First-principles data

With PBEsol, we obtain for Al2 Ga1 In1 N4 (space group Cm) (remark: without LO-TO splitting) a highest Γ-point phonon frequency of 718 cm^-1.

With PET-MAD-S 1.6 (machine-learned potential), we obtain for HfZr2N3 (space group I4/mmm) (remark: without LO-TO splitting) a highest Γ-point phonon frequency of 491 cm^-1.

Calculations on ScIn2N3 (space group P3m1) with PET-OMAD-S (machine-learned potential) (remark: without LO-TO splitting) yield a highest Γ-point phonon frequency of 606 cm^-1.

With r2SCAN, we obtain for antifluorite dimagnesium plumbide (at the lattice parameters of Mg$_{2}$Sn) (remark: without LO-TO splitting) a highest Γ-point phonon frequency of 226 cm^-1.